First-principles data

formula  system  theory  remark  result
a-InGaZnO$_4$ at a low density of 5.53 g/cm³  Ga atom (bonded to 5 O; 3.91 Å from the defect) at an O vacancy holding one H (charge -1; as H on metal; the missing O was bonded to 2 In and 1 Ga; nearest metals In at 1.4 Å, In at 2.1 Å, Ga at 2.7 Å, Ga at 3.2 Å and Zn at 3.2 Å)  HSE06 on r2SCAN geometries  such values missed their lab check; a learned potential made the glass; it may ionize in a larger cell; metals trap two of the electrons, and in HSE06 such forms are almost never as stable as charge +1; the sign means little, as η is near 1  ⁷¹Ga NMR quadrupolar coupling parameter C_Q 21.4 MHz
amorphous 1:3:2 indium-gallium-zinc oxide  Ga atom (bonded to 4 O at 1.81 to 1.87 Å) (the higher in coupling of 2 such), defect-free, quenched sample 4  r2SCAN with semicore states  such values missed their lab check; a learned potential made the glass  ⁷¹Ga NMR quadrupolar coupling parameter C_Q 20.6 MHz
amorphous 2:1:1 indium-gallium-zinc oxide  Ga atom (bonded to 5 O; to 4 O without the defect; 2.64 Å from the defect) at interstitial H (charge -1; as a hydroxyl; nearest metals Ga at 2.5 Å, Ga at 2.6 Å, In at 2.8 Å, Ga at 3.1 Å and Ga at 3.1 Å)  LAK on r2SCAN geometries  such values missed their lab check; a learned potential made the glass; it may ionize in a larger cell; metals trap two of the electrons, and in HSE06 such forms are almost never as stable as charge +1; includes a lasting rearrangement of the glass  ⁷¹Ga NMR quadrupolar coupling parameter C_Q -25.3 MHz
amorphous Ga2O3  Ga atom (bonded to 4 O; 3.54 Å from the defect) at an O vacancy holding two H (charge +2; as one H on metal and a hydroxyl; the missing O was bonded to 3 Ga; nearest metals Ga at 1.8 Å, Ga at 1.9 Å, Ga at 2.4 Å, Ga at 3.1 Å and Ga at 3.5 Å)  LAK on r2SCAN geometries  such values missed their lab check; a learned potential made the glass  ⁷¹Ga NMR quadrupolar coupling parameter C_Q 33.5 MHz
amorphous In-Ga oxide (In:Ga = 1:5)  Ga atom (bonded to 4 O; 3.83 Å from the defect) at an O vacancy (charge +2; the missing O was bonded to 3 Ga; nearest metals Ga at 2.0 Å, Ga at 2.1 Å, Ga at 2.5 Å, In at 3.0 Å and Ga at 3.3 Å)  LAK on r2SCAN geometries  such values missed their lab check; a learned potential made the glass  ⁷¹Ga NMR quadrupolar coupling parameter C_Q 17.7 MHz
amorphous In-Ga oxide (In:Ga = 3:1)  Ga atom (bonded to 4 O; 4.00 Å from the defect) at an O vacancy (charge +2; the missing O was bonded to 4 In; nearest metals In at 2.4 Å, In at 2.5 Å, In at 2.6 Å, In at 3.1 Å and In at 3.2 Å)  LAK on r2SCAN geometries  such values missed their lab check; a learned potential made the glass; includes a lasting rearrangement of the glass  ⁷¹Ga NMR quadrupolar coupling parameter C_Q -13.1 MHz
amorphous 1:1:4 indium-gallium-zinc oxide  Ga atom (bonded to 4 O; 3.45 Å from the defect) at interstitial H (charge -1; as H on metal; nearest metals Ga at 1.6 Å, Zn at 2.6 Å, Zn at 2.9 Å, Zn at 3.0 Å and Zn at 3.0 Å)  r2SCAN meta-GGA  such values missed their lab check; a learned potential made the glass; usually not the lowest form at this charge  ⁷¹Ga NMR quadrupolar coupling parameter C_Q -9.3 MHz; electric field gradient asymmetry parameter 0.60
amorphous ternary oxide containing gallium and zinc in a mole ratio of 1 to 5  Ga atom (neighbours O at 1.81, 1.83 and 1.91 Å; H at 1.59 Å; nearest metal Zn at 2.87 Å; 1.59 Å from the defect) at an O vacancy holding one H (charge +1; as H on metal; the missing O was bonded to 2 Ga and 1 Zn; nearest metals Ga at 1.7 Å, Zn at 1.8 Å, Ga at 3.0 Å, Zn at 3.5 Å and Zn at 3.5 Å)  HSE06 on r2SCAN geometries  such values missed their lab check; a learned potential made the glass; includes a lasting rearrangement of the glass  ⁷¹Ga NMR quadrupolar coupling parameter C_Q 19.7 MHz; electric field gradient asymmetry parameter 0.30
amorphous ternary oxide containing gallium and zinc in a mole ratio of 1 to 2  Ga atom (bonded to 4 O; 3.92 Å from the defect) at an O vacancy holding one H (charge -1; as H on metal; the missing O was bonded to 4 Zn; nearest metals Zn at 1.6 Å, Zn at 1.8 Å, Zn at 1.9 Å, Zn at 2.1 Å and Zn at 2.9 Å)  r2SCAN meta-GGA  such values missed their lab check; a learned potential made the glass; it may ionize in a larger cell; metals trap two of the electrons, and in HSE06 such forms are almost never as stable as charge +1  ⁷¹Ga NMR quadrupolar coupling parameter C_Q 17.1 MHz; electric field gradient asymmetry parameter 0.64
amorphous In-Ga oxide (In:Ga = 1:1)  Ga atom (bonded to 6 O at 1.93 to 2.08 Å), defect-free, quenched sample 1  r2SCAN with semicore states  such values missed their lab check; a learned potential made the glass  ⁷¹Ga NMR quadrupolar coupling parameter C_Q -14.8 MHz
amorphous 1:1:2 indium-gallium-zinc oxide  Ga atom (neighbours O at 1.83, 1.91, 1.99, 2.03 and 2.20 Å; nearest metal Zn at 2.98 Å; 2.49 Å from the defect) at an O vacancy (charge +2; the missing O was bonded to 1 In, 1 Ga and 2 Zn; nearest metals Zn at 1.7 Å, In at 2.3 Å, Ga at 2.5 Å, Zn at 3.1 Å and Zn at 3.3 Å)  r2SCAN meta-GGA  such values missed their lab check; a learned potential made the glass; includes a lasting rearrangement of the glass  ⁷¹Ga NMR quadrupolar coupling parameter C_Q -26.9 MHz; electric field gradient asymmetry parameter 0.34
amorphous ternary oxide containing gallium and zinc in a mole ratio of 5 to 1  Ga atom (bonded to 4 O; 3.54 Å from the defect) at an O vacancy holding one H (charge +1; as H on metal; the missing O was bonded to 3 Ga; nearest metals Ga at 1.7 Å, Ga at 1.8 Å, Ga at 2.2 Å, Ga at 3.5 Å and Ga at 3.5 Å)  HSE06 on r2SCAN geometries  such values missed their lab check; a learned potential made the glass  ⁷¹Ga NMR quadrupolar coupling parameter C_Q -19.9 MHz
amorphous In-Ga oxide (In:Ga = 2:1)  Ga atom (bonded to 5 O at 1.86 to 2.00 Å), defect-free, quenched sample 2  r2SCAN with semicore states  such values missed their lab check; a learned potential made the glass  ⁷¹Ga NMR quadrupolar coupling parameter C_Q 10.0 MHz
amorphous In-Ga oxide (In:Ga = 1:2)  Ga atom (bonded to 4 O; 3.74 Å from the defect) at an O vacancy (charge +2; the missing O was bonded to 4 In; nearest metals In at 2.0 Å, In at 2.2 Å, In at 2.5 Å, Ga at 3.2 Å and In at 3.5 Å)  HSE06 on r2SCAN geometries  such values missed their lab check; a learned potential made the glass; includes a lasting rearrangement of the glass  ⁷¹Ga NMR quadrupolar coupling parameter C_Q 17.7 MHz
amorphous 4:2:3 indium-gallium-zinc oxide  Ga atom (bonded to 4 O; 3.66 Å from the defect) at an O vacancy holding two H (charge 0; as two H on metals; the missing O was bonded to 3 In; nearest metals In at 1.9 Å, In at 2.2 Å, In at 2.3 Å, Zn at 2.9 Å and Zn at 3.2 Å)  LAK on r2SCAN geometries  such values missed their lab check; a learned potential made the glass  ⁷¹Ga NMR quadrupolar coupling parameter C_Q 16.8 MHz